With DFT-PBEsol, we obtain for TaW2VP4 (C2) (remark: without LO-TO splitting) a top optical phonon of 432 cm-1.
With optB88-vdW, we obtain for trigonal La4Sb2S3 (P-3m1) (remark: without LO-TO splitting) a top optical phonon of 228 cm-1.